Calculated properties

monoclinic MgGeSbAsO8 (No. 8) / r2SCAN+rVV10 / mixing enthalpy with respect to C2/m MgGeSb2O8 and C2/m MgGeAs2O8: 17.47 meV/atom